Crystal & Space group & System & Functional & Remark & Mean electron effective mass [m_e] \\
\hline
MnCdAl4O8 & F-43m & - & LDA+U & - & 0.34 \\
Mo2SSeTe2 & C2/m & - & r2SCAN+D3(BJ) & doubtful & 0.68 \\
HfCuInS3 & P21/m & - & r2SCAN & doubtful & 0.81 \\
HfBi2SrS6 & R3 & - & PBEsol & doubtful & 0.77 \\
MgP2 & Pna21 & - & PBEsol & - & 0.49 \\
CrInO3 & R-3 & - & PBEsol & - & 0.32 \\
AlPS4 & C2/m & - & LDA & - & 0.62 \\
In2SSe2 & C2/m & two-dimensional crystal, 2 monolayers & rVV10 & - & 0.14 \\
HgK2Te2 & C2/m & - & LDA & - & 0.30 \\
Ag2CaSiSe4 & I222 & - & r2SCAN & - & 0.22 \\
Au2RbPSe4 & I222 & - & HISS & - & 0.64 \\
CdCs2GeSO3 & P1 & - & PBEsol & - & 0.35 \\
Zr3S2Se4 & C2/m & - & sX-LDA & doubtful & 0.51 \\
InSbTe2S & Cm & - & HSE06+D3(BJ) & doubtful: the gap is so narrow that the bands may be inverted & 0.26 \\
AlIn4P3Sb2 & I-4m2 & - & r2SCAN+D3(BJ)-ATM & - & 0.07 \\
TaNaOCl4 & C2/m & two-dimensional crystal, 2 monolayers & r2SCAN+rVV10 & doubtful: the cells may differ in a second way, such as a distortion that only some of them made, so their differences needn't come from the stated change & 0.99 \\
Al3InP2Sb2 & C2 & - & MS2 & - & 0.38 \\
VNbTa2S10 & Pm & - & r2SCAN+D3(BJ) & - & 1.11 \\
Sr3Ca3As4P2 & P-62m & - & r2SCAN & - & 0.23 \\
SnPtPd3Zr4GeSi2 & Cm & - & r2SCAN & - & 0.65 \\
ScAg2InO4 & P-3m1 & - & PBEsol & - & 0.38 \\
Cs2GeBr4ClI & I4mm & - & AM05 & - & 0.38 \\
CdCaBaPAs & Cmc21 & - & PBEsol & - & 0.33 \\
Cd3Mg2Se3Te2 & R3m & - & PBEsol & - & 0.08 \\